According to r2SCAN and r2SCAN+rVV10, indium trichloride (InCl3) (C2/m) has a frequency of the highest polar LO mode of 301 cm⁻¹.
At the r²SCAN level, Mg2AsN3 (Cmc21) (remark: signs depend on the cell's orientation) shows a piezoelectric strain coefficient d15 of -3.4 pC/N, a piezoelectric strain coefficient d24 of -1.5 pC/N, a piezoelectric strain coefficient d31 of -5.6 pC/N, a piezoelectric strain coefficient d32 of -6.3 pC/N and a piezoelectric strain coefficient d33 of 15.6 pC/N.
At the r2SCAN+rVV10 level, K2CeCl6 (C2/m) shows a volume per atom of 29.5 Å3/atom.
According to r²SCAN, BaCr2As2 (I4/mmm) has an rms displacement of Ba along c at 298 K of 0.105 Å, a √⟨u_⊥c²⟩ of Ba at 298 K of 0.103 Å, an rms displacement of Cr along c at 298 K of 0.097 Å, a √⟨u_⊥c²⟩ of Cr at 298 K of 0.097 Å, an rms displacement of As along c at 298 K of 0.104 Å and a √⟨u_⊥c²⟩ of As at 298 K of 0.093 Å.
At the r²SCAN level, HfZr2C3 (P-3m1) shows a nearest-neighbour Hf–C distance of 2.33 Å and a nearest-neighbour Zr–C distance of 2.35 Å.
At the HSE06 with spin–orbit coupling level, electrons in BiMgO3 (Pnma) shows a thermopower at 900 K for a doping level of 1e+18 cm⁻³ of 10 μV K⁻¹, a thermopower at 900 K for a doping level of 1e+19 cm⁻³ of 9 μV K⁻¹, a thermopower at 900 K for a doping level of 1e+20 cm⁻³ of 7 μV K⁻¹ and a thermopower at 900 K for a doping level of 1e+21 cm⁻³ of -15 μV K⁻¹.
According to r2SCAN with spin–orbit coupling, zirconium silicon selenide (ZrSiSe) (P4/nmm) (remark: The undoped crystal's own electrons and holes change the coefficient by 10 μV/K or more up to 10²⁰ per cm³ at 300 K, up to 10²⁰ at 600 K and up to 10²¹ at 900 K, and the second set's often at heavier doping and lower temperature too. Those values hang on the overlap, and on giving electrons and holes the same relaxation time. r2SCAN can close a real gap. HSE06 gives these bands no gap) has a relaxation-time-normalized electrical conductivity of the undoped crystal at 300 K of 69 ×10¹⁸ per Ω m s, a relaxation-time-normalized electrical conductivity of the undoped crystal at 600 K of 97 ×10¹⁸ per Ω m s and a relaxation-time-normalized electrical conductivity of the undoped crystal at 900 K of 130 ×10¹⁸ per Ω m s.
According to r2SCAN with spin–orbit coupling, holes in K2SrBe2F8 (R-3m) (remark: The holes are so heavy that they may hop rather than move in bands, which the calculation assumes) has a thermopower at 600 K for a doping level of 1e+18 cm⁻³ of 886 μV K⁻¹, a thermopower at 600 K for a doping level of 1e+19 cm⁻³ of 688 μV K⁻¹, a thermopower at 600 K for a doping level of 1e+20 cm⁻³ of 490 μV K⁻¹ and a thermopower at 600 K for a doping level of 1e+21 cm⁻³ of 293 μV K⁻¹.